rev-vdW-DF2 run on NH3* + O* -> NH2* + OH* step on the Ru/Si-terminated CsCl-type RuSi(110) slab (remark: not checked against measurements) finished: reaction energy (each species adsorbed separately) = 0.51 eV
RPBE//rev-vdW-DF2 run on step in which adsorbed WF6 and adsorbed SiH3 react to give adsorbed WF5 and adsorbed SiH3F on Si-terminated tetragonal WSi2(112) (remark: this method puts whole depositions too far uphill) finished: reaction energy (each species adsorbed separately) = 0.17 eV
optB88-vdW//r2SCAN+rVV10 run on a-Al2O3 (7.2 OH/nm²), reaction [C2H2N3]H* + MoCl5 → [C2H2N3]MoCl4* + HCl at a full inhibitor layer of 1,2,4-triazole (bound by triazole + OH* → C2H2N3* + H2O; 2.7 per nm²), less one molecule per cell,, 1.11 nm² cell (remark: not checked against measurements; one patch of a glass that a learned potential made; the slab has a lower form) finished: reaction energy (from the separated reactants to the separated products) = 0.88 eV
rev-vdW-DF2 on r2SCAN+rVV10 geometries run on Si28B24N54C8H10 model of amorphous SiBCN with 8 at.% hydrogen, reaction Si-C + HBr → Si-Br + H-C of one molecule with one Si-C bond, at one 1.89 Å bond picked for a low transition state and as typical, with the attacked Si bonded to 2 N and 2 C, and the leaving C to 1 B and 3 Si at angles of 81°, 103° and 115° to the bond (remark: the same calculation in r2SCAN+rVV10 missed its lab check on reaction energies; the glass is a bond-switching model; other bonds change too; this glass's gap and easiest reactions may be those of defects; the molecule splits at another bond first) finished: reaction energy (from the free gas and the empty glass, negative if favourable) = -0.09 eV